{"formula": "Y3Pd2Ga", "sg": "P4/mmm", "case": "La-on-Y substitution (8-fold site), substitution level 1/12", "xc": "r2SCAN meta-GGA", "cell parameter a [angstrom]": 3.518, "length of lattice vector c [angstrom]": 10.76, "average bond length at the dopant site (8 nearest neighbors) [angstrom]": 3.151, "volume change per atom [%]": 1.259}
{"formula": "W2Ti3V3Si8", "sg": "Pmm2", "xc": "HSE03", "average DOS within approximately ±0.4 eV of the Fermi level [states/eV per atom]": 0.418}
{"formula": "TaSiC2", "sg": "Cm", "case": "Ge-on-C substitution (site 5 of 8), substitution level 1/24", "xc": "r2SCAN+SOC", "remark": "doubtful: it includes the strain energy of another functional's geometry", "energy of substitution [eV]": 3.3}
{"formula": "ScOBr", "sg": "Pmmn", "case": "sheet, 2 layers", "xc": "rVV10", "energy of cleavage [J/m2]": 0.3}
{"formula": "SrWO4", "sg": "P2/c", "case": "(0 1 0) facet, slab thickness = 5.8 Å", "xc": "DFT (PBEsol)", "IP [eV]": 7.0}
{"formula": "RuRh2Co", "sg": "P4/mmm", "case": "neutral vacant Co site, supercell size: 32 atoms", "xc": "DFT (PBEsol)", "average DOS within approximately ±0.4 eV of the Fermi level [states/eV per atom]": 1.245, "spin polarization around the Fermi energy [%]": -16.83, "total spin magnetic moment of the cell [Bohr magnetons]": 13.48, "largest local spin magnetic moment μ_spin [Bohr magnetons]": 1.671}
{"formula": "V4Ru4Ni5", "sg": "I4/m", "case": "(1 0 0) facet, slab thickness = 13.8 Å", "xc": "mBEEF", "work function [eV]": 4.3}
{"formula": "Cs2PbCl2Br2", "sg": "I4/mmm", "case": "(1 0 0) facet, slab thickness = 8.4 Å", "xc": "r2SCAN meta-GGA", "specific surface energy [J/m2]": 0.1}
{"formula": "Ti7GaN2", "sg": "Fm-3m", "case": "O-on-N substitution, substitution level 1/8", "xc": "HSE06 hybrid DFT", "remark": "doubtful: it includes the strain energy of another functional's geometry", "energy of substitution [eV]": -1.6}
{"formula": "Ca5Ag", "sg": "P4/mmm", "case": "(110) surface, 8.0 Å film", "xc": "DFT-LDA", "average DOS within approximately ±0.2 eV of the Fermi level [states/eV per atom]": 0.949}
{"formula": "PtPd12In3", "sg": "P4/mmm", "case": "neutral vacant Pd site (site 5 of 5), 32-atom simulation cell, with respect to the elemental phases", "xc": "DFT (PBEsol)", "energy of formation [eV]": 1.2}
{"formula": "TaNb2W2Si10", "sg": "Fmmm", "xc": "vdW-DF2", "average DOS within approximately ±0.4 eV of the Fermi level [states/eV per atom]": 0.242}
{"formula": "Sr2MnO3F", "sg": "P4/nmm", "case": "(1 0 0) facet, slab thickness = 9.5 Å", "xc": "MACE-MPA-0 (machine-learned potential)", "remark": "not the ground state", "specific surface energy [J/m2]": 0.8}
{"formula": "Ga4Al2P3Sb3", "sg": "P3m1", "case": "In-on-Ga substitution (site 4 of 4), substitution level 1/12", "xc": "r2SCAN meta-GGA", "cell parameter a [angstrom]": 4.120, "length of lattice vector c [angstrom]": 20.25, "average bond length at the dopant site (4 nearest neighbors) [angstrom]": 2.658, "volume change per atom [%]": 1.074}
{"formula": "CaCo4P2", "sg": "P42/mnm", "case": "neutral P vacancy, 28-atom cell", "xc": "r2SCAN meta-GGA", "remark": "doubtful: the cells may be in different spin or electronic states, so their differences needn't come from the stated change", "average DOS within approximately ±0.4 eV of the Fermi level [states/eV per atom]": 0.803, "total spin magnetic moment of the cell [Bohr magnetons]": 19.31}
{"formula": "NbCoGe", "sg": "P6_3mc", "case": "(11-20) facet, slab thickness = 4.0 Å", "xc": "r2SCAN meta-GGA", "average DOS within approximately ±0.2 eV of the Fermi level [states/eV per atom]": 0.621}
{"formula": "Pt2CuZn", "sg": "P4/mmm", "case": "neutral antisite Zn on the Pt sublattice, 32-atom simulation cell, with respect to the elemental phases", "xc": "vdW-DF-cx", "remark": "doubtful: it includes the strain energy of another functional's geometry", "energy of formation [eV]": -0.3}
{"formula": "Mg3HfNi4", "sg": "P4/mmm", "case": "(1 1 0) facet, slab thickness = 8.7 Å", "xc": "r2SCAN meta-GGA", "⟨dNN⟩ [angstrom]": 2.548, "z_max − z_min of the slab's atomic positions [angstrom]": 6.902, "min. internuclear distance [angstrom]": 2.497}
{"formula": "TiIr2RhAl4", "sg": "R-3m", "case": "(11-20) facet, slab thickness = 10.7 Å", "xc": "DFT (PBEsol)", "remark": "not the ground state", "specific surface energy [J/m2]": 1.7}
{"formula": "YSc6InN8", "sg": "C2/m", "case": "Si-on-N substitution (next to 4 Sc and 2 Y), substitution level 1/16", "xc": "DFT (PBEsol)", "energy of substitution [eV]": 7.0}
{"formula": "Cd3ZnTe4", "sg": "Pmc2_1", "xc": "PET-OMAD-S (machine-learned potential)", "remark": "without LO-TO splitting", "maximum zone-center phonon frequency (no LO-TO splitting) [1/cm]": 185}
{"formula": "U2PtC2", "sg": "I4/mmm", "xc": "DFT (PBEsol)", "cell parameter a [angstrom]": 3.481, "length of lattice vector c [angstrom]": 12.38, "density ρ [g/cm^3]": 15.39, "⟨dNN⟩ [angstrom]": 2.160, "min. internuclear distance [angstrom]": 2.087}
{"formula": "BaLa3", "sg": "P4/mmm", "case": "(110) surface, 13.1 Å film", "xc": "vdW-DF-cx", "average DOS within approximately ±0.2 eV of the Fermi level [states/eV per atom]": 1.654}
{"formula": "MgTaOs2", "sg": "P4/mmm", "xc": "MS0", "volume per atom [Å³/atom]": 15}